Calculated properties

Task: estimate the a collision-limit estimate on ωB97M(2)//PBE0-D3(BJ) result for the gas-phase reaction TeH(OH) → TeH + OH (remark: not checked against measurements; spin-orbit coupling is treated only roughly).
Answer: log10 of an upper bound on the high-pressure rate constant in s⁻¹ (200 °C) -11.5, log10 of an upper bound on the high-pressure rate constant in s⁻¹ (300 °C) -6.6 and log10 of an upper bound on the high-pressure rate constant in s⁻¹ (400 °C) -3.2

Task: estimate the ωB97M-V/SMD//B3LYP-D4 with 12 explicit outer waters result for [Cr(H2O)6]^3+ + C2H6O7P2^2- = [Cr(C2H6O7P2)(H2O)4]^+ + 2 H2O (aqueous) (ligand, in any protonation state: 1-hydroxyethane-1,1-diphosphonate) (remark: this method missed its lab check; the method's mean absolute error on like measurements is 1.8 log units).
Answer: log10 of the binding constant at 25 °C 9.9 and standard Gibbs energy of reaction at 25 °C -56.4 kJ/mol

Task: estimate the B2GP-PLYP-D3(BJ)//ωB97X-D3(BJ) result for the gas-phase ion-pair formation e⁻ + SeH(iPr) → SeH⁻ + iPr⁺ + e⁻ (remark: not checked against measurements).
Answer: thermochemical threshold energy at 0 K 7.79 eV

Q: What does RPBE//rev-vdW-DF2 give for the reaction Cu(CH3N(CH3)CH2C(CH3)O)(dmap)* → Cu(dmap)* + CH3N(CH3)CH2C(CH3)O* on Cu(111) (dmap: 1-dimethylamino-2-propoxide) (remark: no saddle was found on the path)?
A: The energy of the proposed path's top above the adsorbed reactant is 0.37 eV.

Task: estimate the ωB97M-V/SMD//B3LYP-D4 result for Ge–Ge bond oxidation in GeH2(OH)-GeH3 (a germanium cluster model) by H2O2 in aqueous solution (3 further explicit waters, etchant at 1 mol/L, multistep oxidation) (remark: this method missed its lab check; in ωB97M-V/SMD it lies below a neighboring minimum, so is no barrier from that side).
Answer: Gibbs energy of the first transition state relative to the separated reactants (Ge-O forms and 2 H transfers, 25 °C) 95.0 kJ/mol

Task: estimate the DD-RSH-CAM result for substitutional iodine on the sulfur site (I_S) in 2H-WS2 (remark: this method missed its lab check on levels).
Answer: zero phonon line (hole capture at charge 0) 1.17 eV, relaxation energy (hole capture at charge 0) 0.10 eV, mean phonon energy (hole capture at charge 0) 25 meV, lower bound on the Huang Rhys factor (hole capture at charge 0) 4.2, classical barrier to nonradiative capture (hole capture at charge 0) 2.71 eV and emission peak if radiative (hole capture at charge 0) 1.06 eV

Q: What does optB88-vdW on rev-vdW-DF2 geometries give for an ordered monolayer of the alcohol C8H18O (R-OH → RO* + H*, R = octyl, H* on a surface anion) on bare m-WO3(001) surface (3.69 molecules per nm², 2 per cell) (remark: this kind of calculation missed its lab check; such changes were mostly too negative; protons moved, so the layer isn't quite the equation's product)?
A: The change in work function on coating (the step in the vacuum level, with no band bending) is -1.83 eV.

Task: estimate the RPBE result for diffusion of the Al vacancy along the Σ3 (112)[1-10] symmetric tilt grain boundary in CsCl-type RhAl (remark: not checked against measurements).
Answer: segregation energy from the same defect in bulk RhAl (negative if bound) 0.20 eV